First-principles data

formula & space group & system & functional & remark & Zr-91 spin-dipolar hyperfine constant A$_{dip}$ (A∥ = A$_{iso}$ + 2A_dip) [MHz] \\
\hline
HZO (HfZrO$_{4}$) & Pc & Al-vacancy pair (Al$_{\mathrm{Hf}}$–v$_{\mathrm{O}}$), polar orthorhombic phase, Hf and Zr in alternate (001) planes, charge 0, spin 1/2, on the O site with 2 Hf and 2 Zr at a mean 2.19 Å, about C1 symmetry, nucleus: Zr with 6 O at 2.04 to 2.28 Å, 3.45 Å from the atom with the most spin & HSE06 & hardly checked against measurements for such a metal; the orbital term is left out, and may be large; the isotropic part lacks core polarization & -8.19 \\
monoclinic zirconia & - & La on the Zr site, charge +1, spin 1, about C1 symmetry, nucleus: Zr with 7 O at 2.03 to 2.45 Å, 2.06 Å from the atom with the most spin & DD-PBE0 on HSE06 geometries & a lower, rearranged state exists; the isotropic part lacks core polarization & 0.41 \\